Q: What does PBEsol0 give for ordered AlSe0.25S0.75 [P-3m1] (P-3m1 ordered phase, 17% dissimilar pairs)?
A: The calculated Eg is 2.59 eV.